Computed values

compound  space group  system  method  remark  result
Al3Co  Pm-3m  (111) surface, 8.6 Å film  DFT (LDA)  -  mean nearest-neighbor separation 2.530 Å; slab thickness d between the centres of the outermost atoms 6.685 Å; min. internuclear distance 2.468 Å
(010) NbTiO4 surface  Pnc2, orthorhombic  thickness t = 9.3 Å  DFT (PBEsol)  -  mean nearest-neighbor separation 1.864 Å; slab thickness d between the centres of the outermost atoms 9.146 Å; min. internuclear distance 1.794 Å
(010) ordered NbAs0.5P0.5 surface  Imm2, orthorhombic  thickness t = 8.5 Å  DFT (PBEsol)  -  mean nearest-neighbor separation 2.506 Å; slab thickness d between the centres of the outermost atoms 7.031 Å; min. internuclear distance 2.450 Å
RuNi3  Pmmn  (100) surface, 6.2 Å film  DFT (PBEsol)  -  mean nearest-neighbor separation 2.455 Å; slab thickness d between the centres of the outermost atoms 4.049 Å; min. internuclear distance 2.434 Å
(001) Sn2Ni3Sb2 surface  C2/m, monoclinic  thickness t = 15.4 Å  DFT (PBEsol)  -  mean nearest-neighbor separation 2.556 Å; slab thickness d between the centres of the outermost atoms 13.46 Å; min. internuclear distance 2.441 Å
(001) alpha-MoGe2 surface  -  thickness t = 8.5 Å  DFT (PBEsol)  -  mean nearest-neighbor separation 2.567 Å; slab thickness d between the centres of the outermost atoms 6.926 Å; min. internuclear distance 2.513 Å
(110) AlSc2N3 surface  I4/mmm, tetragonal  thickness t = 11.0 Å  DFT (PBE)  -  mean nearest-neighbor separation 2.083 Å; slab thickness d between the centres of the outermost atoms 8.824 Å; min. internuclear distance 2.007 Å
ordered FeS0.5Se0.5  P4mm, tetragonal  2D form, 4 ML  rev-vdW-DF2  doubtful  mean nearest-neighbor separation 2.194 Å; vertical height h between the lowest and highest atoms 18.37 Å; mean interlayer distance 5.253 Å
(110) IrLaP surface  I41md, tetragonal  thickness t = 7.3 Å  DFT (PBEsol)  -  mean nearest-neighbor separation 2.520 Å; slab thickness d between the centres of the outermost atoms 5.668 Å; min. internuclear distance 2.260 Å
(11-20) Tl2CO surface  P3m1, trigonal  thickness t = 5.8 Å  DFT (PBE)  -  mean nearest-neighbor separation 2.254 Å; slab thickness d between the centres of the outermost atoms 4.415 Å; min. internuclear distance 2.221 Å
ordered Hf0.5Zr0.5S2  C2/m, monoclinic  2D form, 2 ML  r2SCAN+D3(BJ)  -  mean nearest-neighbor separation 2.543 Å; vertical height h between the lowest and highest atoms 8.782 Å; mean interlayer distance 5.883 Å
(110) ordered Zr0.25Ti0.75N surface  P4/mmm, tetragonal  thickness t = 4.3 Å  DFT (PBEsol)  -  mean nearest-neighbor separation 2.077 Å; slab thickness d between the centres of the outermost atoms 2.225 Å; min. internuclear distance 2.040 Å
(010) ZrGeO4 surface  Cmmm, orthorhombic  thickness t = 13.4 Å  DFT (PBEsol)  -  mean nearest-neighbor separation 1.932 Å; slab thickness d between the centres of the outermost atoms 12.75 Å; min. internuclear distance 1.851 Å
(101) AlZr2 surface  I4/mcm, tetragonal  thickness t = 4.2 Å  DFT (PBE)  -  mean nearest-neighbor separation 2.832 Å; slab thickness d between the centres of the outermost atoms 2.529 Å; min. internuclear distance 2.803 Å
YAgIn  I4mm  (110) surface, 4.9 Å film  DFT (PBE)  -  mean nearest-neighbor separation 2.989 Å; slab thickness d between the centres of the outermost atoms 2.538 Å; min. internuclear distance 2.941 Å
(001) gamma-CuTi surface  P4/nmm, tetragonal  thickness t = 5.8 Å  DFT (r2SCAN)  -  mean nearest-neighbor separation 2.567 Å; slab thickness d between the centres of the outermost atoms 4.054 Å; min. internuclear distance 2.531 Å
BiSbI6  P312, trigonal  2D form, 3 ML  r2SCAN+D3(BJ)  -  mean nearest-neighbor separation 3.041 Å; vertical height h between the lowest and highest atoms 17.54 Å; mean interlayer distance 6.980 Å
(001) orthorhombic perovskite CeBaO3 surface  Pnma, orthorhombic  thickness t = 12.4 Å  DFT (r2SCAN)  -  mean nearest-neighbor separation 2.288 Å; slab thickness d between the centres of the outermost atoms 11.11 Å; min. internuclear distance 2.035 Å
SnPtS4  -  sheet  DFT (r2SCAN)  -  mean nearest-neighbor separation 2.426 Å; vertical height h between the lowest and highest atoms 2.798 Å; lattice parameter along the a axis 3.607 Å; unit cell dimension b 6.229 Å; mean interatomic distance between sulfur and its 3 nearest neighbouring atoms 2.481 Å
(110) NbNO surface  I41md, tetragonal  thickness t = 4.2 Å  DFT (PBE)  -  mean nearest-neighbor separation 1.877 Å; slab thickness d between the centres of the outermost atoms 3.663 Å; min. internuclear distance 1.866 Å
MoWTaS6  Cm, monoclinic  2D form, 2 ML  r2SCAN+D3(BJ)  -  mean nearest-neighbor separation 2.409 Å; vertical height h between the lowest and highest atoms 9.185 Å; mean interlayer distance 6.066 Å
(11-20) BiPt2Y2Sb surface  R3m, rhombohedral  thickness t = 4.7 Å  DFT (PBE)  -  mean nearest-neighbor separation 2.716 Å; slab thickness d between the centres of the outermost atoms 2.827 Å; min. internuclear distance 2.643 Å
(11-20) NbTaC surface  P3m1, trigonal  thickness t = 6.3 Å  DFT (PBE)  -  mean nearest-neighbor separation 2.117 Å; slab thickness d between the centres of the outermost atoms 4.580 Å; min. internuclear distance 2.083 Å
CdAl2  Immm  (100) surface, 10.1 Å film  DFT (PBEsol)  -  mean nearest-neighbor separation 2.752 Å; slab thickness d between the centres of the outermost atoms 8.785 Å; min. internuclear distance 2.723 Å
BiSbSeTe2  R3m, rhombohedral  2D form, 2 ML  PBE+D3(BJ)  -  mean nearest-neighbor separation 3.012 Å; vertical height h between the lowest and highest atoms 17.06 Å; mean interlayer distance 9.908 Å
(100) CuZrSiAs surface  P4/nmm, tetragonal  thickness t = 3.6 Å  DFT (PBEsol)  -  mean nearest-neighbor separation 2.454 Å; slab thickness d between the centres of the outermost atoms 2.924 Å; min. internuclear distance 2.348 Å
(10-10) In6P3SbAs2 surface  P31m, trigonal  thickness t = 6.4 Å  DFT (PBEsol)  -  mean nearest-neighbor separation 2.564 Å; slab thickness d between the centres of the outermost atoms 4.846 Å; min. internuclear distance 2.497 Å
(100) AlYLiSi2 surface  Imm2, orthorhombic  thickness t = 6.0 Å  DFT (PBE)  -  mean nearest-neighbor separation 2.620 Å; slab thickness d between the centres of the outermost atoms 4.225 Å; min. internuclear distance 2.376 Å
In4AlP3Sb2  R3m  (010) surface, 8.6 Å film  DFT (PBEsol)  -  mean nearest-neighbor separation 2.533 Å; slab thickness d between the centres of the outermost atoms 7.761 Å; min. internuclear distance 2.322 Å
NbP  I41md  (110) surface, 4.7 Å film  DFT (PBEsol)  -  mean nearest-neighbor separation 2.484 Å; slab thickness d between the centres of the outermost atoms 3.772 Å; min. internuclear distance 2.451 Å
(11-20) ordered In0.5Ga0.5P0.5As0.5 surface  P3m1, trigonal  thickness t = 8.3 Å  DFT (PBE)  -  mean nearest-neighbor separation 2.437 Å; slab thickness d between the centres of the outermost atoms 6.691 Å; min. internuclear distance 2.325 Å
(100) pyrite-type PdSe2 surface  -  thickness t = 12.4 Å  DFT (PBEsol)  -  mean nearest-neighbor separation 2.460 Å; slab thickness d between the centres of the outermost atoms 10.85 Å; min. internuclear distance 2.402 Å